{"formula": "HfSn₃S₄Se₄", "sg": "Cm, no. 8", "case": "two-dimensional (2D) nanosheet, 1L", "xc": "HSEsol+SOC", "conduction band minimum below the vacuum level [eV]": 5.68}
{"formula": "Mg₂GaSbN₄", "sg": "Pmn2₁, no. 31", "xc": "HSE06", "theoretical largest energy gap near the Fermi level [eV]": 2.648, "theoretical gap between the highest occupied and lowest unoccupied levels [eV]": 2.648}
{"formula": "Fe2Pt3", "sg": "Fdd2", "case": "(010) surface, 12.9 Å film", "xc": "PBEsol", "remark": "doubtful: the cells may differ in a second way, such as a distortion that only some of them made, so their differences needn't come from the stated change", "surface energy σ [J m⁻²]": 2.13}
{"formula": "Na₂ZrCl₆", "sg": "R-3, no. 148", "measured": "Na2ZrCl6 (P-3m1): formation enthalpy = -1835 kJ/mol (298 K)", "xc": "MS-PBEl", "remark": "doubtful: it includes the strain energy of another functional's geometry", "formation energy [eV/atom]": -1.85}
{"formula": "CaPt₃B", "sg": "P-6m2, no. 187", "case": "C dopant on a B site (CB), 1/6 substitution", "xc": "PBEsol", "energy of substitution [eV]": 2.86}
{"formula": "LiAg₂ScBi₂", "sg": "C2/m, no. 12", "xc": "GAM", "theoretical band gap [eV]": 0.00}
{"formula": "MnFe₃PdNi", "sg": "Pm, no. 6", "case": "Au dopant on a Pd site (AuPd), 1/6 substitution", "xc": "HSE12s", "remark": "doubtful: a reported test of magnetic order or of stability may not show what is said of it", "net μ_spin per cell [μB]": 91.12, "largest local spin magnetic moment μ_spin [μB]": 4.170}
{"formula": "LiAgAl₂Se₄", "sg": "I-42m, no. 121", "case": "Hg dopant on an Ag site (HgAg), 1/5 substitution", "xc": "HSE06", "remark": "doubtful: it includes the strain energy of another functional's geometry", "energy of substitution [eV]": 1.66}
{"formula": "CsTlBr₂", "sg": "R-3m, no. 166", "case": "S dopant on a Br site (SBr), 1/14 substitution", "xc": "SCAN+rVV10", "remark": "doubtful: it includes the strain energy of another functional's geometry", "energy of substitution [eV]": 2.84}
{"formula": "CaY₃Si₈", "sg": "P-4m2, no. 115", "case": "neutral vacant Si site (VSi) (site 1 of 4), 24-atom supercell, referenced to the pure elements", "xc": "HSE06", "remark": "doubtful: it includes the strain energy of another functional's geometry", "defect formation energy [eV]": -0.65}
{"formula": "ThSe2Cl2", "sg": "C2/m", "case": "sheet, 3 layers", "xc": "vdW-DF-cx", "E_vac − E_VBM [eV]": 5.81}
{"formula": "Ta4CuTe4Se4", "sg": "I-4m2", "case": "Nb substituting for Ta, 1 in 8", "xc": "PBEsol", "DOS near E_F (about ±0.4 eV) [states/eV per atom]": 0.628}